Bi2CuY(100) (space group P4/nmm), 9.0 Å slab
functional: r²SCAN
surface energy γ: 0.66 J/m2

Mg2Zn3Ga4 (space group Fmmm), (110) surface, 8.8 Å film
functional: HISS
remark: doubtful: it includes the strain energy of another functional's geometry
surface energy γ: 0.66 J/m2

IrRuTaMg(110) (space group F-43m), 11.0 Å slab
functional: DFT-LDA
remark: doubtful: it includes the strain energy of another functional's geometry
surface energy γ: 2.93 J/m2

lapieite (NiCuSbS3), (010) surface plane, 11.1 Å slab
functional: HISS
remark: doubtful: it includes the strain energy of another functional's geometry
surface energy γ: 0.70 J/m2

GaAgSTe(010) (space group Cc), 8.4 Å slab
functional: mBEEF
remark: doubtful: it includes the strain energy of another functional's geometry
surface energy γ: 0.26 J/m2

Pd2Pt3Fe4(001) (space group C2/m), 15.3 Å slab
functional: TM
remark: doubtful: it includes the strain energy of another functional's geometry
surface energy γ: 2.64 J/m2

PtNbSi(001) (space group Pnma), 14.7 Å slab
functional: GGA-PBEsol
surface energy γ: 2.47 J/m2

TiSrN2(100) (space group P4/nmm), 13.5 Å slab
functional: HSE
surface energy γ: 1.30 J/m2